DFT results

Task: estimate the r2SCAN result for Zr₃Zn₂Ga (space group Cmmm, #65).
Answer: volume 18.4 Å³ per atom

Q: What does r2SCAN give for TaNb2Pt3 (space group Pmma)?
A: The calculated E_gap is 0.00 eV.

Q: What does r2SCAN give for Ta₅Mn₄Fe (space group P4/mmm, #123)?
A: The unsigned on-site spin magnetic moment (Fe, w/ SOC) is 1.41 μB and the net μ_spin (SOC) is 0.76 μB per formula unit.

Task: estimate the r2SCAN result for NbCoRu (space group P6₃/mmc, #194).
Answer: volume 13.7 Å³ per atom

Task: estimate the r2SCAN result for Cd₂Ge₃O₈ (space group C2/m, #12).
Answer: conduction-band effective mass at 4° from the c axis 0.26 m_e, me* along b 0.27 m_e and CB effective mass me* at 4° from the a* direction 0.28 m_e

Q: What does r2SCAN give for RuAgZn2 (space group P4/mmm)?
A: The Vzz(Zn) is 5.87 ×10²¹ V/m², the EFG asymmetry parameter η at the Zn site is 0.38, the absolute value of eQV_zz/h at the zinc nucleus is 17.3 MHz and the highest nuclear quadrupole resonance frequency of zinc is 5.06 MHz.

Task: estimate the r2SCAN result for Fr₂KCuF₆ (space group Fm3̄m, #225).
Answer: density of states effective mass for electrons 30 m_e, effective density of states for electrons at T = 300 K 4.1e+21 per cm³, energy offset of the next same-spin conduction band 0.00 eV, hole DOS effective mass 38 m_e, effective density of states in the valence band at 300 K 5.9e+21 per cm³ and separation of the two highest valence bands in the VBM spin channel 0.00 eV

Task: estimate the r2SCAN+U result for CoNb₂(P₂O₇)₃ (space group P2₁/c, #14).
Answer: conduction-band effective mass 7.30 m_e